Simulation summary

Task: estimate the r2SCAN meta-GGA result for the (01-11) surface of alpha-quartz silica.
Answer: ionization potential (IP) 8.31 eV
As measured, SiO2 (amorphous) has an ionisation energy of 9.4 eV.

Q: What does r2SCAN+rVV10 give for tetragonal BaTiO3(100) with a KZnF3(100) overlayer?
A: The work of separation per unit area is 2.00 J/m2, the d_min (film–substrate) is 1.98 Å and the interface dipole Δ is 2.58 eV.